Cm2ReO5 in I4/m; r2SCAN shifted to the HSE06 gap; RI (long-wavelength limit): 2.44; high-frequency dielectric constant: 5.96; n(589 nm): 2.69; birefringence in the long-wavelength limit: 0.138; optical anisotropy Δn (589 nm): 0.080; direct absorption edge (α = 1 μm⁻¹): 2.15 eV
ZnSiF6 in R-3; r2SCAN shifted to the HSE06 gap; RI (long-wavelength limit): 1.42; high-frequency dielectric constant: 2.01; n(589 nm): 1.42; birefringence in the long-wavelength limit: 0.000; optical anisotropy Δn (589 nm): 0.000; constringence: 130
InCr3S5 in C2/m; r2SCAN shifted to the HSE06 gap; RI (long-wavelength limit): 3.10; high-frequency dielectric constant: 9.62; n(589 nm): 3.78; birefringence in the long-wavelength limit: 0.184; optical anisotropy Δn (589 nm): 0.364; direct absorption edge (α = 1 μm⁻¹): 1.96 eV
ZnNiTiO4 in P4_122; r2SCAN+U shifted to the HSE06 gap; RI (long-wavelength limit): 2.12; high-frequency dielectric constant: 4.51; n(589 nm): 2.19; birefringence in the long-wavelength limit: 0.011; optical anisotropy Δn (589 nm): 0.012; constringence: 23
TlIn2IO8 in Cmmm; r2SCAN shifted to the HSE06 gap; RI (long-wavelength limit): 2.06; high-frequency dielectric constant: 4.25; n(589 nm): 2.15; birefringence in the long-wavelength limit: 0.157; optical anisotropy Δn (589 nm): 0.180; direct absorption edge (α = 1 μm⁻¹): 2.65 eV
PdSe2 in P2_1/c; r2SCAN+rVV10 shifted to the HSE06 gap; RI (long-wavelength limit): 3.56; high-frequency dielectric constant: 12.7; n(589 nm): 4.69; birefringence in the long-wavelength limit: 0.804; optical anisotropy Δn (589 nm): 1.364; direct absorption edge (α = 1 μm⁻¹): 1.47 eV
K5AuAs2 in P6_3/mmc; r2SCAN+rVV10 shifted to the HSE06 gap; RI (long-wavelength limit): 2.47; high-frequency dielectric constant: 6.10; n(589 nm): 3.36; birefringence in the long-wavelength limit: 0.676; optical anisotropy Δn (589 nm): 1.880; direct absorption edge (α = 1 μm⁻¹): 1.58 eV
CaSeO4 in Cmcm; r2SCAN shifted to the HSE06 gap; RI (long-wavelength limit): 1.71; high-frequency dielectric constant: 2.91; n(589 nm): 1.73; birefringence in the long-wavelength limit: 0.061; optical anisotropy Δn (589 nm): 0.064; constringence: 57
Ac2MgMoO6 in P-1; r2SCAN+U shifted to the HSE06 gap; RI (long-wavelength limit): 2.17; high-frequency dielectric constant: 4.70; n(589 nm): 2.23; birefringence in the long-wavelength limit: 0.070; optical anisotropy Δn (589 nm): 0.082; direct absorption edge (α = 1 μm⁻¹): 3.61 eV
C22H14Br2F4N6O2Zn in C2; r2SCAN+rVV10 shifted to the HSE06 gap; RI (long-wavelength limit): 1.82; high-frequency dielectric constant: 3.30; n(589 nm): 1.89; birefringence in the long-wavelength limit: 0.234; optical anisotropy Δn (589 nm): 0.261; constringence: 14
YCrMoO6 in P-31c; r2SCAN+U shifted to the HSE06 gap; RI (long-wavelength limit): 2.26; high-frequency dielectric constant: 5.12; n(589 nm): 2.39; birefringence in the long-wavelength limit: 0.115; optical anisotropy Δn (589 nm): 0.131; constringence: 11
Sr2CuNpO6 in C2/m; r2SCAN shifted to the HSE06 gap; RI (long-wavelength limit): 2.15; high-frequency dielectric constant: 4.63; n(589 nm): 2.24; birefringence in the long-wavelength limit: 0.121; optical anisotropy Δn (589 nm): 0.168; constringence: 17
C12H44N4O16P4 in P-1; r2SCAN+rVV10 shifted to the HSE06 gap; RI (long-wavelength limit): 1.55; high-frequency dielectric constant: 2.39; n(589 nm): 1.55; birefringence in the long-wavelength limit: 0.010; optical anisotropy Δn (589 nm): 0.010; constringence: 83
ThPuCl6 in R-3; r2SCAN+rVV10 shifted to the HSE06 gap; RI (long-wavelength limit): 2.15; high-frequency dielectric constant: 4.64; n(589 nm): 1.99; birefringence in the long-wavelength limit: 0.114; optical anisotropy Δn (589 nm): 0.549; direct absorption edge (α = 1 μm⁻¹): 1.37 eV
C16H14N2O4Zn in P-1; r2SCAN+rVV10 shifted to the HSE06 gap; RI (long-wavelength limit): 1.68; high-frequency dielectric constant: 2.81; n(589 nm): 1.71; birefringence in the long-wavelength limit: 0.202; optical anisotropy Δn (589 nm): 0.222; constringence: 31
Ca2CoWO6 in R3; r2SCAN+U shifted to the HSE06 gap; RI (long-wavelength limit): 2.15; high-frequency dielectric constant: 4.62; n(589 nm): 2.23; birefringence in the long-wavelength limit: 0.031; optical anisotropy Δn (589 nm): 0.034; constringence: 19
Cs4BeBi2 in R-3m; r2SCAN+rVV10 shifted to the HSE06 gap; RI (long-wavelength limit): 2.38; high-frequency dielectric constant: 5.68; n(589 nm): 3.21; birefringence in the long-wavelength limit: 0.338; optical anisotropy Δn (589 nm): 0.941; direct absorption edge (α = 1 μm⁻¹): 1.91 eV
CuFeBr2Cl2 in C2; r2SCAN+U+rVV10 shifted to the HSE06 gap; RI (long-wavelength limit): 2.20; high-frequency dielectric constant: 4.85; n(589 nm): 3.50; birefringence in the long-wavelength limit: 0.182; optical anisotropy Δn (589 nm): 1.414; direct absorption edge (α = 1 μm⁻¹): 2.11 eV
SrPd(PO4)2 in C2/c; r2SCAN shifted to the HSE06 gap; RI (long-wavelength limit): 2.01; high-frequency dielectric constant: 4.06; n(589 nm): 2.13; birefringence in the long-wavelength limit: 0.117; optical anisotropy Δn (589 nm): 0.168; constringence: 10
Sr2YPaAs4 in P2/m; r2SCAN+rVV10 shifted to the HSE06 gap; RI (long-wavelength limit): 3.48; high-frequency dielectric constant: 12.1; n(589 nm): 3.70; birefringence in the long-wavelength limit: 0.283; optical anisotropy Δn (589 nm): 0.846; direct absorption edge (α = 1 μm⁻¹): 0.89 eV
BaH2At in Fmmm; r2SCAN shifted to the HSE06 gap with spin–orbit coupling; RI (long-wavelength limit): 2.03; high-frequency dielectric constant: 4.13; n(589 nm): 2.13; birefringence in the long-wavelength limit: 0.059; optical anisotropy Δn (589 nm): 0.054; constringence: 15
InSb in P42/mnm; r2SCAN+rVV10 shifted to the HSE06 gap; RI (long-wavelength limit): 3.60; high-frequency dielectric constant: 12.9; n(589 nm): 4.22; birefringence in the long-wavelength limit: 0.107; optical anisotropy Δn (589 nm): 0.058; direct absorption edge (α = 1 μm⁻¹): 0.54 eV; vs lab value: InSb (F-43m): refractive index = 3.9, electronic permittivity = 15.68 (300 K)
CaCrF5 in Immm; r2SCAN+U shifted to the HSE06 gap; RI (long-wavelength limit): 1.46; high-frequency dielectric constant: 2.12; n(589 nm): 1.47; birefringence in the long-wavelength limit: 0.031; optical anisotropy Δn (589 nm): 0.032; constringence: 73
Na2CuZnF6 in P2_1/c; r2SCAN shifted to the HSE06 gap; RI (long-wavelength limit): 1.45; high-frequency dielectric constant: 2.11; n(589 nm): 1.46; birefringence in the long-wavelength limit: 0.024; optical anisotropy Δn (589 nm): 0.026; constringence: 53
NiReF6 in P-1; r2SCAN+U+rVV10 shifted to the HSE06 gap; RI (long-wavelength limit): 1.60; high-frequency dielectric constant: 2.56; n(589 nm): 1.62; birefringence in the long-wavelength limit: 0.152; optical anisotropy Δn (589 nm): 0.163; constringence: 50
Rb2KBi in P63/mmc; r2SCAN+rVV10 shifted to the HSE06 gap; RI (long-wavelength limit): 2.79; high-frequency dielectric constant: 7.77; n(589 nm): 2.49; birefringence in the long-wavelength limit: 0.188; optical anisotropy Δn (589 nm): 0.142; direct absorption edge (α = 1 μm⁻¹): 0.63 eV
MgSe in R-3m; r2SCAN+rVV10 shifted to the HSE06 gap; RI (long-wavelength limit): 1.99; high-frequency dielectric constant: 3.98; n(589 nm): 2.07; birefringence in the long-wavelength limit: 0.046; optical anisotropy Δn (589 nm): 0.047; constringence: 19; vs lab value: MgSe (rock salt, Fm-3m): refractive index = 2.44 (at 589 nm); MgSe (rock-salt, Fm-3m): electronic permittivity = 5.95
KNa2InF6 in R3; r2SCAN shifted to the HSE06 gap; RI (long-wavelength limit): 1.38; high-frequency dielectric constant: 1.91; n(589 nm): 1.39; birefringence in the long-wavelength limit: 0.003; optical anisotropy Δn (589 nm): 0.003; constringence: 86
Rb5O2Cl in I4/mcm; r2SCAN+rVV10 shifted to the HSE06 gap; RI (long-wavelength limit): 1.78; high-frequency dielectric constant: 3.17; n(589 nm): 1.88; birefringence in the long-wavelength limit: 0.061; optical anisotropy Δn (589 nm): 0.072; direct absorption edge (α = 1 μm⁻¹): 2.52 eV
NaYI4 in P2/m; r2SCAN shifted to the HSE06 gap with spin–orbit coupling; RI (long-wavelength limit): 2.01; high-frequency dielectric constant: 4.06; n(589 nm): 2.10; birefringence in the long-wavelength limit: 0.060; optical anisotropy Δn (589 nm): 0.076; constringence: 16
SrRuF6 in C2; r2SCAN shifted to the HSE06 gap; RI (long-wavelength limit): 1.56; high-frequency dielectric constant: 2.45; n(589 nm): 1.59; birefringence in the long-wavelength limit: 0.028; optical anisotropy Δn (589 nm): 0.031; direct absorption edge (α = 1 μm⁻¹): 2.63 eV
Sr2NiF8 in C2/m; r2SCAN+U shifted to the HSE06 gap; RI (long-wavelength limit): 1.61; high-frequency dielectric constant: 2.60; n(589 nm): 1.65; birefringence in the long-wavelength limit: 0.082; optical anisotropy Δn (589 nm): 0.102; constringence: 20